compound	symmetry	system	theory	remark	⁹¹Zr nuclear quadrupole coupling constant (NQCC) [MHz]	spin-up minus spin-down electron count in the atom's Voronoi cell [electrons]
ordered Hf<sub>0.5</sub>Zr<sub>0.5</sub>O<sub>2</sub>	Pc	aluminum dopant on a hafnium site adjacent to a gallium dopant on a hafnium site, polar orthorhombic phase, Hf and Zr in alternate (001) planes, charge -1, spin 1/2, about C1 symmetry, nucleus: Zr with 7 O at 2.05 to 2.34 Å, 3.5 Å from the atom with the most spin	PBEsol on HSE06 geometries	this charge is never the stable one	-25.7	0.000